DFT results

When the reaction Mo(CH2CHCH2)Cp(CO)2* + O* → Mo(CH2CHCH2)Cp(CO)* + CO2* on Mo(110) precovered with 4.6 O per nm² (surface cell area 1.75 nm²) is calculated with rev-vdW-DF2 (remark: this method missed its lab check on clean surfaces' barriers; the barrier may be too high, as the path starts above the reactants' lowest state; the clean surface's cell may differ in width), the transition-state energy relative to that on the clean surface, both referenced to the gas phase is 1.26 eV.